Compound, System, Method, Remark, Energy of the segregated solute minus that of the solute on a substitutional site in bulk Cu [eV]
solute P atom at the [1-10] symmetric tilt CSL boundary Σ27(115) in fcc Cu, "substituting for Cu 0.7 Å from the boundary plane, one solute atom per 1.00 nm²", DFT (r2SCAN), this method missed its lab check, -0.27